gaseous SrCl, name: strontium monochloride
functional: B2GP-PLYP-D3(BJ)//ωB97X-D3(BJ)
remark: not checked against measurements
vertical ionization energy: 5.66 eV
adiabatic ionization energy: 5.61 eV
vertical electron affinity: 1.06 eV
adiabatic electron affinity: 1.11 eV
anion vertical detachment energy: 1.13 eV

gaseous ReO2Me, name: methyldioxorhenium
functional: CCSD(T)//ωB97X-D3(BJ)
vertical ionization energy: 9.19 eV

gaseous AsEt, name: ethylarsenic
functional: ωB97M-V//ωB97X-D3(BJ)
remark: not checked against measurements
vertical ionization energy: 8.43 eV
vertical electron affinity: 0.73 eV
adiabatic electron affinity: 0.80 eV
anion vertical detachment energy: 0.79 eV

gaseous BeCl, name: beryllium monochloride
functional: B2GP-PLYP-D3(BJ)//ωB97X-D3(BJ)
remark: not checked against measurements
vertical ionization energy: 8.79 eV
adiabatic ionization energy: 8.70 eV
vertical electron affinity: 0.95 eV
adiabatic electron affinity: 1.04 eV
anion vertical detachment energy: 1.17 eV

gaseous BH2Me, name: methylborane
functional: CCSD(T)//ωB97X-D3(BJ)
vertical ionization energy: 12.13 eV
adiabatic ionization energy: 10.95 eV

gaseous Ag(allyl), name: (allyl)silver
functional: PBE0-D3(BJ)//ωB97X-D3(BJ)
remark: not checked against measurements
vertical ionization energy: 7.45 eV
adiabatic ionization energy: 7.06 eV
vertical electron affinity: 0.69 eV
adiabatic electron affinity: 0.81 eV
anion vertical detachment energy: 0.81 eV

gaseous Al(acac), name: (acetylacetonato)aluminium
functional: PBE0-D3(BJ)//ωB97X-D3(BJ)
remark: not checked against measurements
vertical ionization energy: 7.17 eV
adiabatic ionization energy: 6.67 eV
vertical electron affinity: 0.37 eV
adiabatic electron affinity: 0.74 eV
anion vertical detachment energy: 1.07 eV

gaseous InMe(OMe), name: methoxo(methyl)indium
functional: PBE0-D3(BJ)//ωB97X-D3(BJ)
remark: not checked against measurements
vertical ionization energy: 7.51 eV
adiabatic ionization energy: 6.59 eV
vertical electron affinity: 1.26 eV
adiabatic electron affinity: 1.63 eV
anion vertical detachment energy: 1.92 eV

gaseous RhCp(cod), name: (1,5-cyclooctadiene)(cyclopentadienyl)rhodium
functional: PBE0-D3(BJ)//ωB97X-D3(BJ)
remark: not checked against measurements
vertical ionization energy: 6.92 eV
adiabatic ionization energy: 6.49 eV

gaseous OsO, name: osmium monoxide
functional: B2GP-PLYP-D3(BJ)//ωB97X-D3(BJ)
remark: a ground state's spin is unsure; lacks the spin-orbit correction
vertical ionization energy: 9.15 eV

gaseous GaMe2(dmp), name: (3-dimethylaminopropyl)dimethylgallium
functional: B2GP-PLYP-D3(BJ)//ωB97X-D3(BJ)
remark: not checked against measurements
vertical ionization energy: 8.32 eV
adiabatic ionization energy: 7.26 eV

gaseous SO2Cl2, name: sulfuryl chloride
functional: CCSD(T)//ωB97X-D3(BJ)
remark: not checked against measurements
vertical ionization energy: 12.39 eV
adiabatic ionization energy: 11.92 eV
vertical electron affinity: 0.79 eV
anion vertical detachment energy: 4.19 eV

gaseous SiMe2(NMe2)2, name: bis(dimethylamino)dimethylsilane
functional: ωB97M-V//ωB97X-D3(BJ)
remark: not checked against measurements
vertical ionization energy: 7.98 eV
adiabatic ionization energy: 7.32 eV

gaseous BH2(NH2), name: aminoborane
functional: ωB97M-V//ωB97X-D3(BJ)
vertical ionization energy: 11.37 eV

gaseous InMe(SiMe3), name: methyl(trimethylsilyl)indium
functional: B2GP-PLYP-D3(BJ)//ωB97X-D3(BJ)
remark: not checked against measurements
vertical ionization energy: 6.20 eV
adiabatic ionization energy: 5.31 eV
vertical electron affinity: 0.70 eV
adiabatic electron affinity: 1.28 eV
anion vertical detachment energy: 1.64 eV

gaseous CF3NF2, name: pentafluoromethylamine
functional: B2GP-PLYP-D3(BJ)//ωB97X-D3(BJ)
vertical ionization energy: 12.60 eV
adiabatic ionization energy: 11.29 eV